First-principles data

- Ru2CoFeAs8 in P2/m, double counting: fixed, bands: pbesol, kelvin: 600: PBEsol+DMFT at 600 K with a fixed double counting, paramagnetic charge gap of the paramagnetic DMFT solution 0.0 eV, mass renormalisation factor within DMFT 2.12, DMFT Sommerfeld coefficient per mole of formula units 30.4 mJ/(mol K²), largest persistent on-site moment along one axis in the paramagnetic DMFT solution 0.58 μB, maximum DMFT instantaneous local moment √⟨m_z²⟩ 1.69 μB
- AlTi3P4 in P3m1: r2SCAN+rVV10 ΔHf -1.11 eV per atom
- AlScCaSiO6 in P21/c: r2SCAN meta-GGA net magnetic moment μ 0.00 μ_B/atom
- Bi2PoTe2 in P21/m, start: HSE06: G₀W₀@HSE06 with spin-orbit coupling class margin from G₀W₀ quasiparticle energies 0.23 eV, E_inv (G0W0, negative for inverted bands) -0.70 eV, lasting inversion energy E_inv at the G_0W_0 level -0.23 eV
- AgZrO3 in I4/mmm: r2SCAN meta-GGA atomic volume 12.2 Å^3/atom
- AlTi4N3 in P63/mmc, (10-12) surface: r2SCAN meta-GGA workfunction 3.34 eV
- Ag3CuTeS in P1: HSE06+D3 calculated energy band gap 0.37 eV
- Mn2GeC in P63/mmc: r2SCAN meta-GGA atomic volume 11.2 Å^3/atom
- Ga2TiSc2Li2H4 in I4/mmm: r2SCAN meta-GGA bulk elastic modulus 59 GPa
- ThMn3Au2 in P6/mmm: DFT-LDA spin-spiral rotation angle per unit length (generalized Bloch theorem) 0 ° per nm
- In2BiSb in Cmmm: r2SCAN+rVV10 ΔHf -0.04 eV per atom
- VZr11O24 in P1: r2SCAN+U (remark: the magnetic order is undecided) net magnetic moment μ 0.03 μ_B/atom
- HgAuSr2 in Fm-3m: r2SCAN+rVV10 ΔHf -0.63 eV per atom
- Ruddlesden-Popper Cr2Sr3O7 in I4/mmm: r2SCAN meta-GGA net magnetic moment μ 0.00 μ_B/atom
- Sn2HgCu2O4 in P1: r2SCAN+rVV10 ΔHf -1.24 eV per atom
- BaZrB2O6 in R-3c: DD-r2SCANH with spin-orbit coupling lowest direct band-to-band transition energy minus band gap in DD-r2SCANH 0.00 eV